Simulation summary

amorphous In-Ga oxide (In:Ga = 3:1), In atom (neighbours O at 2.03, 2.05, 2.15 and 2.21 Å; nearest metal Ga at 3.12 Å; 2.26 Å from the defect) at an O vacancy (charge +1; the missing O was bonded to 2 In and 1 Ga; nearest metals Ga at 1.7 Å, In at 2.3 Å, In at 2.4 Å, In at 3.1 Å and Ga at 3.5 Å) by LAK on r2SCAN geometries (remark: not checked against measurements; a learned potential made the glass; the isotropic part lacks core polarization; this form is never the stable one in HSE06) -> isotropic hyperfine interaction with the indium-115 nucleus -8.1 MHz, principal hyperfine parameter A_ii of ¹¹⁵In (smallest in magnitude) 10.9 MHz, principal hyperfine parameter A_ii of ¹¹⁵In (second largest in magnitude) -15.4 MHz, ¹¹⁵In hyperfine coupling tensor principal component (largest in magnitude) -19.8 MHz
Ge(100)-2×1 with the dangling bond of every dimer atom saturated by one Cl, etch step (*Ge)2(*GeCl)GeCl + NH3(g) → (*Ge)2(*GeCl)Ge(NH2) + HCl(g) (NH3 replacing Cl), computational cell spanning 1.28 nm² in the surface plane by rev-vdW-DF2//r2SCAN+rVV10 (remark: r2SCAN+rVV10 missed its lab check on barriers; the saddle may be that of another motion) -> E_act (from an intermediate) 0.92 eV
HfZrO4 (HZO) in Pc, no. 7, (F_O + Ti_Hf) complex, polar orthorhombic phase, Hf and Zr in alternate (001) planes, charge -1, spin 1, on the O site with 2 Hf and 1 Zr at a mean 2.11 Å, about C1 symmetry, nucleus: Zr with 7 O at 2.05 to 2.26 Å, 3.89 Å from the atom with the most spin by r2SCAN on HSE06 geometries -> N↑ − N↓ in the atom's Voronoi cell 0.009 electrons
monoclinic zirconia, (Mg_Zr + Y_Zr) complex, charge 0, spin 1/2, about C1 symmetry, nucleus: O with 1 O at 1.32 Å, 1 Mg at 2.30 Å and 1 Zr at 2.32 Å, with the most spin by DD-PBE0 on HSE06 geometries -> ¹⁷O Fermi contact term -36.8 MHz, ¹⁷O dipolar hyperfine coupling T (A∥ = a_iso + 2T) -80.6 MHz, N↑ − N↓ in the atom's Voronoi cell 0.452 electrons
ZrSiO4 in I41/amd, Pd on Si's site by r2SCAN with HSE06 band edges (remark: less sure for a partly filled d or f shell; the host's gap may be too narrow) -> E(+1/0) - E_VBM 1.43 eV, E_CBM - E(+1/0) 5.02 eV, E(0/-1) - E_VBM 2.38 eV, E_CBM - E(0/-1) 4.07 eV, E(-1/-2) - E_VBM 3.65 eV, E_CBM - E(-1/-2) 2.79 eV
pristine Ir(111), surface Ir atom (bonded to 9 Ir, and to N of the adsorbate; 0.1 Å above the adsorbate-free surface's top heavy atom) beside reacted SiH2(NMe2)2 (split into C4H12N2Si (on Ir) and 2 × H (on Ir)), 0.98 nm⁻² coverage by r2SCAN on r2SCAN+rVV10 geometries (remark: other products may be lower) -> ground-state Bader charge of Ir 0.10 e, q_Bader(Ir) with the core hole (hole charge included) -0.06 e
Rh(C2H4)2(acac) on Rh(111) with 10.2 Si atoms nm⁻² preadsorbed, 1.57 nm² cell, acac: acetylacetonate by rev-vdW-DF2 (remark: the surface itself rearranges; a bond is so stretched that an adsorbate may be little more than its pieces; an adsorbed state may be short-lived) -> d_min(Rh–Si), adsorbate Rh to surface Si 2.32 Å, d_min(C–Si), adsorbate C to surface Si 2.01 Å, d_min(O–Si), adsorbate O to surface Si 1.72 Å, length of the longest Rh-C bond within the adsorbed species 2.29 Å, max. C-C bond length (adsorbate) 1.52 Å, length of the longest C-O bond within the adsorbed species 1.46 Å
OH-terminated α-cristobalite SiO2(101) with 4.9 single Si-OH groups per nm², band of the Si-O stretch of OH bonded to Si (mixed with the motion of the slab's own bonds; bend of OH bonded to Si; the lower in wavenumber of 2 such; 2 modes per cell) at the reacting site after the step O-Hf(C5H5)2Cl* + H2O → O-Hf(C5H5)2(OH)* + HCl (earlier: HfCp2Cl2 binds at O-H and loses Cl as HCl), cell covering 1.6 square nanometres by PBEsol (remark: not checked against measurements; another conformer than in r2SCAN+rVV10; the product may have lower forms; rough, from few k-points) -> in-plane IR intensity per cell (x + y) 90 km/mol
A-lanthanum oxide, (Ge_La + N_O) complex, charge +3, spin 1/2, on the O site with 4 La at a mean 2.39 Å, about C1 symmetry, nucleus: La with 7 O at 2.39 to 2.75 Å, 5.37 Å from the atom with the most spin by HSE06 -> N↑ − N↓ in the atom's Voronoi cell 0.001 electrons, site-projected net spin of p character (PAW sphere) 0.001 electrons
reaction TiCpCl3* → Ti(cyclo[CCHCHCHCH])Cl3* + H* on Al-terminated Al3Ti(110) precovered with 2.9 CH3CH(CH2)CH3 per nm², 1.4 nm² of surface per periodic cell by harmonic transition-state theory on rev-vdW-DF2 (remark: this method missed its lab check on clean surfaces' barriers; the layer rearranges into a higher form than its reference, and a lower one may exist; the search may have missed a lower arrangement of the layer; any barrier to entering the layer is left out; may be too fast, as any rise to the separated fragments isn't counted) -> log₁₀ of the reaction probability per gas-surface collision at 300 °C, without blocking by the layer -6.0
organosilicate glass (SiCOH) in porous form (methyl:Si = 2:3, cell formula Si27C18O45H54), reaction Si-CH3 + HBr → Si-Br + CH4 of one molecule with one Si-CH3 bond, single typical site: bond length 1.84 Å, Si under attack with 3 O and 1 C neighbors, departing C with 3 H and 1 Si neighbors and angles to the bond of 110°, 111° and 112° by rev-vdW-DF2 on r2SCAN+rVV10 geometries (remark: barely checked against measurements; the glass is a bond-switching model; probably about 0.2 eV too low, to judge by coupled cluster on molecules) -> transition-state energy relative to the gas-phase molecule and pristine glass 1.51 eV, energy barrier relative to the most stable pre-reaction complex at the bond 1.90 eV
bare Al(111) surface, band of the C-C stretch of CH bonded to two C (the 2nd highest in wavenumber of 4 such; 2 modes per cell) at the reacting site after the step RuCp2 → Ru(C5H5)* + C5H5*, cell covering 1.1 square nanometres by r2SCAN+rVV10 (remark: not checked against measurements; the product may have lower forms) -> IR band intensity per simulation cell (electric field along the surface normal) 0.1 km/mol
As2Se3 with an amorphous structure, reaction As-As + HF → As-F + H-As of one molecule with one As-As bond, 3-bond average, typical sites by PBE0-D3(BJ) on r2SCAN+rVV10 geometries (remark: the same calculation in r2SCAN+rVV10 missed its lab check on reaction energies; a learned potential made the glass) -> ΔE_rxn (vs. free molecule + empty glass, negative = favourable) 0.71 eV
amorphous Ga-Zn oxide (Ga:Zn = 2:1), Ga atom (bonded to 4 O; 2.02 Å from the defect) at an O vacancy (charge +2; the missing O was bonded to 3 Ga; nearest metals Ga at 2.0 Å, Ga at 2.5 Å, Ga at 3.1 Å, Ga at 3.5 Å and Ga at 3.5 Å) by LAK on r2SCAN geometries (remark: such values missed their lab check; a learned potential made the glass; the sign means little, as η is near 1) -> C_Q(⁷¹Ga) -28.5 MHz
Sc- and P-codoped o-HfO2 (Pca2₁), Sc at 6.25% and P at 6.25% of the cation sublattice, zero stress, single Hf28Sc2P2O64 SQS, single domain, axis 1 ∥ long axis, axis 3 ∥ P (fluorite reference) by r2SCAN (remark: not checked against measurements) -> e33 -1.38 C m⁻², e31 -1.86 C m⁻², e32 -1.69 C m⁻², e15 -0.49 C m⁻², e24 0.69 C m⁻²
a-InGaZnO4 surface at a coverage of 6.9 OH/nm², band of the bend of OH bonded to Ga (the lower in wavenumber of 2 such; one mode per cell) at the reacting site before the step O-H* + O-ZnEt* → (O)2Zn* + C2H6 (earlier: ZnEt2 binds at O-H and loses Et as C2H6), cell covering 1.2 square nanometres by PBEsol (remark: such values missed their lab check in r2SCAN+rVV10; one small patch, and a learned potential made the glass) -> harmonic normal-mode frequency 817 cm^-1
HfN in Fm-3m, dissolved Ca, rich limits set by the pure elements or spontaneous vacancies, ignoring other compounds by optB86b-vdW on r2SCAN geometries (remark: the same calculation in r2SCAN missed its lab check) -> activation energy for Hf-vacancy-mediated diffusion at equilibrium under Hf-rich conditions, referenced to the most stable site 6.42 eV, equilibrium activation energy Q for diffusion via Hf vacancies in the N-rich limit, measured from its lowest-energy site 4.76 eV
reaction dmap* → CH3CHCH2N(CH3)CH3* + O* on Al-terminated Ni2Al3(10-11), dmap: 1-dimethylamino-2-propoxide by RPBE//rev-vdW-DF2 -> reaction barrier measured from the adsorbed reactant 1.42 eV
HfO2/SiO2/Si0.75Ge0.25(001) (channel strained to Si), Si atom (bonded to 1 H at 1.48 Å, 2 Si at 2.34 to 2.36 Å and 1 Ge at 2.39 Å; bonded to the added H; 1.5 Å into the Si0.75Ge0.25 from the Si0.75Ge0.25/SiO2 interface at the channel's upper face) at a Si vacancy with added 3 H (charge +1; 2.9 Å into the Si0.75Ge0.25 from the Si0.75Ge0.25/SiO2 interface at the channel's upper face) in a stack by r2SCAN ΔSCF on HSE06 geometries (remark: atoms' shifts narrowly missed their lab check; one small model of the interface; the alloy is an ordered stand-in; the frozen core made Si's shifts 12% too large in test molecules) -> Si 2p core-level shift relative to the mean binding energy inside defect-free Si0.75Ge0.25 -0.07 eV
atomic Cl adsorbed on Al/Co-terminated CoAl(110) precovered with 14.3 Al per nm², 0.91 nm² cell by rev-vdW-DF2 -> d_min(Cl–Al), adsorbate Cl to surface Al 2.13 Å
ZrSi2 (zirconium disilicide) in Cmcm, no. 63, vacancy-assisted W migration, on Zr's site, paired with a Zr vacancy, axes c < a < b by PBEsol on r2SCAN geometries (remark: not checked against measurements) -> binding energy of the solute–vacancy pair (positive values mean binding) 0.41 eV
clean Si(111)-2x2, adatom model, reaction B(CH3)3(g) → B(CH3)2* + CH3* (dissociative adsorption; B(CH3)2 goes to the Si rest atom and CH3 to the Si adatom) at an adatom and the nearest rest atom (bare Si and bare Si), cell cross-section 1.54 nm² parallel to the surface by RPBE//r2SCAN+rVV10 (remark: not checked against measurements) -> ΔE_ads before reaction (negative if bound) 0.18 eV, E_rxn (product vs. separated reactants) -0.93 eV
Cu at the coincidence-site interface formed by joining Mo(110) to Ti(0001), one solute per 1.05 nm² of interface, lattice-matched at 15:14 surface cells with a 0.4° twist, mismatch strain of 1.4% and -0.6% taken up by Ti by PBEsol (remark: not checked against measurements; an idealized interface, with no sites tried inside the Ti; the partner has distorted; may depend strongly on the coverage) -> minimum segregation energy over all sites, relative to a substitutional site in bulk Mo (negative if bound) -1.64 eV
non-crystalline Ga-Zn oxide of metal composition Ga:Zn = 1:2, Ga atom (neighbours O at 1.83, 1.84 and 1.90 Å; H at 1.65 Å; nearest metal Ga at 3.04 Å; 1.65 Å from the defect) at an O vacancy holding one H (charge 0; as H on metal; the missing O was bonded to 1 Ga and 3 Zn; nearest metals Zn at 1.7 Å, Zn at 2.0 Å, Zn at 2.1 Å, Ga at 2.2 Å and Zn at 3.3 Å) by r2SCAN (remark: a learned potential made the glass; this form is never the stable one in HSE06) -> integrated s spin density within the atom's PAW sphere 0.030 electrons, spin-up minus spin-down p occupancy of the atom's PAW sphere 0.043 electrons, l = 2 spin population in the atom's PAW augmentation sphere 0.007 electrons